DFT results

When isolated Cd atom on substrate-free 1H-WSe$_2$ single layer with a same-side Se vacancy pair on nearest-neighbour sites of the upper face (adsorbed from below) is calculated with r²SCAN+rVV10 (remark: this method missed its lab check), the h above the central plane of the sheet is -4.66 Å. We ran r²SCAN+rVV10 on single Sr atom on unsupported 1H-phase MoS$_2$ monolayer with one substitutional O at an upper-face S site (transition state for permeation through the layer) and found that its h above the central plane of the sheet is -0.19 Å, its Bader effective charge of Sr, positive for electron loss is 1.24 e, its site-projected moment of Sr (Hirshfeld scheme) is 0.00 μ_B, its total magnetic moment is 0.0 μ_B, its nearest-neighbor Sr–O distance is 2.17 Å and its nearest-neighbor Sr–Mo distance is 2.38 Å. When single Hf atom on freestanding GaSe monolayer with one Se vacancy in the top Se layer (adsorbed from below) is calculated with r²SCAN+rVV10 (remark: this method missed its lab check), the h above the central plane of the sheet is -3.90 Å. When one F atom on free-standing monolayer h-BN with a 21.8° tilt boundary of pentagons and heptagons, with B-B bonds (the relaxed defect's two sides differ, and one is called the upper, where it lands from below) is calculated with r²SCAN+rVV10, the vertical height above the monolayer's mid-plane is -1.80 Å, the Bader net charge Q_F is -0.83 e, the magnetic moment in the PAW sphere of F is 0.07 μ_B, the distance from the guest F to the nearest B atom in the sheet is 1.40 Å, the largest sheet-atom displacement is 1.29 Å and the total spin magnetic moment is 1 μ_B.